Simulation summary

- Cu3TiS4 in P-43m: r²SCAN bulk modulus B 39.3 GPa
- LaAuGa4 in P21/m: r²SCAN spectral width of the indefinite-permittivity range 0.00 eV, mean interband ε″ (800–2500 nm) 58
- Rh2NiSn in I4/mmm: HSE06 computed band gap 0.0 eV
- Sc2NbRu5Si2 in P4/mbm: r²SCAN Sc 3d partial density of states at the Fermi level per eV per Sc atom 0.28, Nb 4d partial density of states at the Fermi level per eV per Nb atom 0.24, Ru 4d partial density of states at the Fermi level per eV per Ru atom 0.40, Si 3p partial density of states at the Fermi level per eV per Si atom 0.20
- ScNbIr2Sb2 in Pmn21: r²SCAN effective mass of holes in the a direction 0.33 m0, m*h,∥c 0.77 m0
- LaRh2Sn2 in P4/nmm: r²SCAN G 32.5 GPa, elastic modulus 89.4 GPa, Poisson's ratio 0.38, crystal density 8.86 g/cc, bulk modulus B 119 GPa, universal anisotropy index A^U 0.16
- Ni2Pt2Cu in Immm: r²SCAN unscreened Drude plasma frequency ħω_p 5.52 eV, minimum unscreened ħω_p over polarizations 4.53 eV, −ε1/ε2 at 633 nm 0.68, solar absorptance at zero transmittance 28 %, luminous transmittance T_lum for a 10 nm thin film 21 %, spectral width of the indefinite-permittivity range 0.00 eV
- β-Rh2O3: r²SCAN band gap pressure coefficient 5.2 meV/GPa, computed V(dE_g/dV) -1.34 eV, computed derivative of the smallest direct gap with respect to ln V -1.24 eV, bulk modulus B 258 GPa